Calculated properties

We ran r²SCAN+SOC on WTa2Zr2C5 (100) [C2/m] (13.8 Å film) and found that its work function φ is 4.29 eV. When MAX-phase AlHf2C (10-10) (11.2 Å film) is calculated with DFT-PBEsol, the work function φ is 3.90 eV. When the (11-20) surface of PtCu2 [P-3m1] (5.3 Å film) is calculated with DFT-PBEsol, the work function φ is 4.83 eV. We ran DFT-r2SCAN on Zn3Rh2Ca4 (001) [C2/m] (13.1 Å film) and found that its work function φ is 2.80 eV. We ran DFT-PBEsol on the (100) surface of ScZr2Zn5 [I4/mmm] (11.1 Å film) and found that its work function φ is 4.05 eV. We ran DFT-HSE06 on CuMgSb (10-10) [P63mc] (15.0 Å film) and found that its work function φ is 4.45 eV. When Pd6Y2B (0001) [R-3m] (13.9 Å film) is calculated with HSE12s, the work function φ is 4.29 eV. We ran vdW-DF on the (100) surface of Ba6Mg2In [Fmmm] (12.1 Å film) and found that its work function φ is 1.23 eV. We ran DFT-r2SCAN on the (10-10) surface of Rh2In2Sn [P-3m1] (3.8 Å film) and found that its work function φ is 4.28 eV. When a (010) film of CaZr5N6 (about 15 Å thick ({110} on the underlying cubic axes)) is calculated with DFT (LDA), the work function φ is 3.28 eV. When Mo2WO6 (100) [P42/mnm] (9.8 Å film) is calculated with DFT-r2SCAN, the work function φ is 6.15 eV. When RuMgO4 (001) [P2/c] (12.6 Å film) is calculated with DFT-r2SCAN, the work function φ is 5.89 eV. When IrRuZrSc (110) [F-43m] (6.8 Å film) is calculated with optB88-vdW, the work function φ is 4.48 eV. When YLaGeSe (11-20) [R3m] (8.4 Å film) is calculated with WC (remark: doubtful), the work function φ is 3.41 eV. When PdScP (001) [Pnma] (11.2 Å film) is calculated with r²SCAN+SOC, the work function φ is 3.08 eV. When Al3V2 (110) [P4132] (9.4 Å film) is calculated with DFT-HSE06, the work function φ is 4.20 eV. We ran r²SCAN+SOC on the (100) surface of TaNbSn [I4mm] (5.3 Å film) and found that its work function φ is 3.95 eV. When a 2D slab of WTaS3Se [Cm] (1 layer) is calculated with HSE06+D3(BJ) (remark: doubtful), the work function φ is 6.04 eV. When the (11-20) surface of Mg2YPd4Al [R-3m] (11.3 Å film) is calculated with DFT-r2SCAN, the work function φ is 3.94 eV. We ran r²SCAN-L on RhRuNbSc (110) [F-43m] (13.4 Å film) and found that its work function φ is 4.16 eV. When PdMg2 (101) [I4/mcm] (4.2 Å film) is calculated with r²SCAN+SOC (remark: doubtful), the work function φ is 3.64 eV. We ran r²SCAN+rVV10 on AlAuTi (110) [I4mm] (8.3 Å film) and found that its work function φ is 4.46 eV. We ran DFT-r2SCAN on AlLa2Si (100) [P21/m] (5.8 Å film) and found that its work function φ is 3.30 eV. We ran DFT-PBEsol on a film, in (100) orientation, of Cu2YSi2 (about 8 Å thick) and found that its work function φ is 4.22 eV. When TaCaGe (101) [P4/nmm] (14.3 Å film) is calculated with AM05, the work function φ is 1.75 eV. When IrV2Te6 (010) [C2/m] (5.9 Å film) is calculated with DFT-PBEsol, the work function φ is 4.92 eV. When AlGaPt2Sr (100) [I-4m2] (10.5 Å film) is calculated with DFT-HSE06, the work function φ is 3.64 eV. We ran DFT-r2SCAN on a (11-20) film of LiZrSe2 (about 11 Å thick, with Te for the outermost Se) and found that its work function φ is 4.46 eV. When Sn4Al2Sr3 (010) [C2/m] (9.1 Å film) is calculated with DFT-r2SCAN, the work function φ is 3.39 eV. We ran DFT (LDA) on a 2D slab of Si2Se [Cmcm] (2 layers) and found that its work function φ is 4.82 eV. We ran TASK on Co2Sc2Si (100) [C2/c] (12.7 Å film) and found that its work function φ is 3.29 eV. We ran DFT-HSE06 on Cu2NiPd (11-20) [R-3m] (7.8 Å film) (remark: doubtful) and found that its work function φ is 4.36 eV.